Q: What does HSE06+D3(BJ) give for AsSb3Se2Te4 (space group Cm)?
A: The calculated smallest direct gap is 0.298 eV and the hole mass (harmonic mean over directions) is 0.180 m_e.

Task: estimate the HSE result for Li5HBr3F (space group Cm).
Answer: calculated smallest direct gap 5.333 eV